DFT results

Compound & Symmetry & System & Theory & Remark & Isotropic ¹³⁷Ba hyperfine coupling a [MHz] & Axial ¹³⁷Ba hyperfine coupling b (A∥ = a + 2b) [MHz] \\
\hline
monoclinic hafnia & P2$_1$/c, no. 14 & Ba atom occupying a Hf lattice site adjacent to a Ti atom occupying a Hf lattice site ($\mathrm{Ba_{Hf}}$–$\mathrm{Ti_{Hf}}$), charge -3, spin 1/2, about C1 symmetry, nucleus: Ba with 8 O at 2.39 to 3.37 Å, part of the defect, 3.64 Å from the atom with the most spin & PBEsol on HSE06 geometries & the isotropic part lacks core polarization & -2.13 & -0.51 \\